## NaAuO₂ (space group Cmcm), (100) slab, outermost layer NaAuO₂, subsurface NaAuO₂, from the bulk band edges
r²SCAN results
electron affinity: 3.87 eV

## Sr₃Fe₂O₅ (space group Immm), (001) slab, outermost layer O, subsurface Sr, from the bulk band edges
HSE06 results
electron affinity: 1.23 eV

## SrCrP₂O₇ (space group P2₁/c), (001) slab, outermost layer O, subsurface Sr, from the bulk band edges
HSE06 results
electron affinity: 0.89 eV

## Cu₂BeSiSe₄ (space group I4̄2m), (001) slab, outermost layer a half layer of Cu, subsurface 2 Se, from the bulk band edges
HSE06 results
electron affinity: 3.16 eV

## Hg₃BeS₄ (space group I4̄2m), (102) slab, outermost layer S, subsurface Hg₃BeS₂, from the bulk band edges
r²SCAN results
electron affinity: 5.18 eV

## LiSrP₃O₉ (space group P1̄), (001) slab, outermost layer O, subsurface O and Sr, from the bulk band edges
r²SCAN results
electron affinity: 1.74 eV

## BaLaCuS3 (space group Pnma), (001) surface, ending in Ba over S, from the bulk band edges
r²SCAN results
electron affinity: 1.50 eV

## AgInS₂ (space group R3̄m), (101̄4) slab, outermost layer AgInS₂, subsurface AgInS₂, from the bulk band edges
r²SCAN results
electron affinity: 4.80 eV

## ZnTa₂O₆ (space group Imm2), (100) slab, outermost layer 2 O, subsurface ZnTa₂O₂, from the bulk band edges
HSE06 results
electron affinity: 3.58 eV

## Sr₂CrMoO₆ (space group C2/m), (201̄) slab, outermost layer a half layer of Cr, subsurface 2 O, from the bulk band edges
r2SCAN+U results
electron affinity: 2.37 eV

## rock salt BaO, (110) slab, outermost layer BaO, subsurface BaO, from the bulk band edges
r²SCAN results
electron affinity: 0.83 eV
measured: BaO (Fm-3m): electron affinity 1 eV

## SnV₄S₈ (space group F4̄3m), (100) slab, outermost layer 2 S, subsurface 2 S and 2 V, from the bulk band edges
HSE06 results
electron affinity: 4.90 eV